NaLiTaNbO6 (space group R3), Mg substituting for Li, 1 in 4 by PBEsol -> lattice constant a 5.340 Å, lattice constant c 13.77 Å, mean distance from the doped site to its 6 nearest neighbours 2.159 Å, change in volume per atom -0.117 %
Ti2CN (space group No. 25) by PBE (remark: doubtful) -> density of states within about 0.4 eV of the Fermi level 0.647 states/eV per atom
zinc-blende GaN(1 1 0) surface (space group No. 216), film thickness 8.0 Å by PET-OMat-S (machine-learned potential) -> surface energy 1.7 J/m²
hcp Al (space group P63/mmc), neutral H interstitial, 48-atom cell by WC (remark: doubtful) -> density of states within about 0.4 eV of the Fermi level 0.438 states/eV per atom